Simulation summary

Within HSE12s, Ti<sub>6</sub>AlSiC<sub>4</sub> in P-6m2 is found to have a DOS near E<sub>F</sub> (about ±0.4 eV) of 0.247 states/eV per atom.